Computed values

| compound | symmetry | method | result |
|---|---|---|---|
| La4Y3ScS8 | R-3m | r2SCAN | yttrium electric field gradient (V_zz) 0.75 ×10²¹ V/m²; η of the EFG at Y 0.38; scandium electric field gradient (V_zz) -0.06 ×10²¹ V/m²; η of the EFG at Sc 0.00; size of the Sc NMR quadrupolar coupling C_Q 0.333 MHz; highest-frequency Sc NQR line 0.071 MHz |
| triclinic C13H20BrNO2 | P-1 | r2SCAN+rVV10 | nitrogen electric field gradient (V_zz) 0.58 ×10²¹ V/m²; η of the EFG at N 0.30; size of the N NMR quadrupolar coupling C_Q 0.285 MHz; highest-frequency N NQR line 0.235 MHz; bromine electric field gradient (V_zz) 3.82 ×10²¹ V/m²; η of the EFG at Br 0.77 |